First-principles data

Formula; Case; Functional; Remark; Energy cost of splitting off one atom as an isolated adatom [eV]
Mo4 cluster adsorbed on clean NiAl(110); lowest form found, unreacted with the surface; r2SCAN+rVV10; "this method missed its lab check; rests on an intact structure that is metastable against reacting with the surface"; 2.37
Ag_3 on bare Ge(100)-p(2×2) with tilted (buckled) dimers; lowest form found, unreacted with the surface; r2SCAN+rVV10; "this method missed its lab check; may include a change of the surface itself; an atom lies within the surface"; 0.37